{"formula": "Mg2InSbN4", "sg": "Pc", "case": "(110) facet", "xc": "r2SCAN+rVV10", "remark": "may be polar", "surface energy per unit area [J m-2]": 1.6}
{"formula": "Mg3IrO6", "sg": "R-3", "xc": "r2SCAN meta-GGA", "maximum local magnetic moment [μB]": 1.18, "saturation magnetisation μ_0M_s [T]": 0.00, "energy of the lowest non-ferromagnetic order relative to the ferromagnetic state [meV per magnetic atom]": -60}
{"formula": "Th2Ir6B", "sg": "Fm-3m", "case": "(211) facet", "xc": "r2SCAN meta-GGA", "surface energy per unit area [J m-2]": 2.2}
{"formula": "Ca3Au5", "sg": "P-62m", "case": "(11-21) facet", "xc": "r2SCAN meta-GGA", "surface energy per unit area [J m-2]": 0.7}
{"formula": "potassium tetraperoxoniobate", "sg": "I-42m", "xc": "HSE06 hybrid DFT", "calculated minimum vertical gap between the valence and conduction bands [eV]": 4.78, "bandgap calculated with spin–orbit coupling (SOC) [eV]": 4.64}
{"formula": "alpha-Fe6Ga5", "xc": "r2SCAN meta-GGA", "elongation ratio of the Wulff shape": 1.01, "flatness of the Wulff construction": 1.12, "dominant facet family's share of the equilibrium crystal shape (ECS) area [%]": 15, "area-weighted mean surface energy from the Wulff construction [J m-2]": 1.673, "energy of formation of a 5 nm nanocrystal [eV per atom]": 0.065, "sphericity Ψ of the equilibrium particle shape": 0.96}
{"formula": "Mg17Al11Pb", "sg": "Cm", "case": "(110) surface", "xc": "r2SCAN meta-GGA", "remark": "on the MgAl side of (110), next to Mg", "activation barrier Ea for NH3(ads) dissociation calculated with the r2SCAN functional [eV]": 1.30, "r2SCAN NH3(g) dissociative chemisorption barrier [eV]": 0.40, "adsorption energy ΔE_ads of NH3 dissociated into neighboring fragments, calculated with r2SCAN [eV]": -1.45, "DFT-r2SCAN transition-state energy for bond cleavage in NH3 [eV]": 0.395}
{"formula": "olivine-type Ca2SiSe4", "xc": "the study of doping limits (r2SCAN, against HSE06's band edges)", "depth of the n-type pinning level below the bottom of the conduction band [eV]": 0.96, "p-type doping limit relative to the valence band maximum [eV]": 0.05}
{"formula": "Ag4CuIr3(SO4)8", "sg": "P-1", "xc": "r2SCAN meta-GGA", "remark": "the magnetic order is undecided", "net magnetization [μB/atom]": 0.0}
{"formula": "BaMg2O3", "sg": "Cmc21", "xc": "HSE06 with spin-orbit coupling where it matters, over all directions", "electron effective mass m* [mₑ]": 0.38}
{"formula": "wurtz-stannite Li2CdGeS4", "case": "(010) facet", "xc": "HSE06, as a correction to r2SCAN+rVV10", "HSE06 ionization potential [eV]": 6.67, "EA (HSE06) [eV]": 3.16}
{"formula": "LiNiBO3", "sg": "C2/c", "xc": "r2SCAN+U", "maximum local magnetic moment [μB]": 1.69, "saturation magnetisation μ_0M_s [T]": 0.00, "energy of the lowest non-ferromagnetic order relative to the ferromagnetic state [meV per magnetic atom]": -3}
{"formula": "LaGaTeO6", "sg": "P-31c", "case": "ion: Bi3+", "xc": "r2SCAN with spin-orbit coupling, ΔSCF", "Stokes shift of the Bi³⁺ emission [eV]": 0.09}
{"formula": "TeSe", "sg": "P1", "xc": "r2SCAN meta-GGA", "B0 [GPa]": 15}
{"formula": "MgGa2SiN4", "sg": "I-42m", "xc": "r2SCAN meta-GGA", "volumetric mass density [g/cm³]": 4.69, "energy relative to competing phases [meV per atom]": 29, "cohesive energy of the solid [eV per atom]": 4.87}
{"formula": "Sc4C3", "sg": "I-43d", "case": "(100) facet, atoms: as cut", "xc": "HSE06, as a correction to r2SCAN+rVV10", "HSE06 ionization potential [eV]": 3.90, "EA (HSE06) [eV]": 3.03}
{"formula": "NaCl-type yttrium monosulfide", "case": "neutral Y vacancy (VY)", "xc": "r2SCAN meta-GGA", "net magnetic moment of the vacancy supercell relative to the pristine supercell [μB]": 0.00}
{"formula": "Tm2Ni2In", "sg": "Cmmm", "case": "(061) facet, non-spin-polarized", "xc": "r2SCAN meta-GGA", "work function Φ [eV]": 3.6}
{"formula": "Zn15SnSi16As16P16", "sg": "C2", "xc": "HSEsol", "calculated electronic band gap [eV]": 0.5}
{"formula": "bismuth dioxide", "sg": "C2/c", "case": "(110) facet", "xc": "r2SCAN+rVV10", "semi-local DFT electron affinity (EA) [eV]": 4.12, "ionization potential (semilocal DFT) [eV]": 5.75}
{"formula": "NiAs-type aluminum phosphide", "sg": "P6_3/mmc", "case": "(11-20) facet", "xc": "r2SCAN meta-GGA", "surface energy per unit area [J m-2]": 0.8}
{"formula": "Co2AlSi2", "sg": "P-3m1", "case": "Ne at an interstitial site (Ne_i)", "xc": "r2SCAN meta-GGA", "binding energy for single-Ne insertion [eV]": -4.30, "relaxation volume of one Ne interstitial [Å3]": 10.3, "change in total cell magnetisation on addition of one neon atom [μB]": 0.00}
{"formula": "CoIn2", "sg": "Fddd", "case": "(011) facet", "xc": "r2SCAN+rVV10", "work function Φ [eV]": 4.3}
{"formula": "CaPb2O3", "sg": "Pnma", "xc": "DD-r2SCANH with spin-orbit coupling", "calculated electronic band gap [eV]": 3.0}